monoclinic GaIn2Sc3N6 (C2, No. 5)
functional: PBEsol
remark: doubtful: it includes the strain energy of another functional's geometry
energy of mixing from ScInN2 and ScGaN2 in the C2 structure: 10.22 meV/atom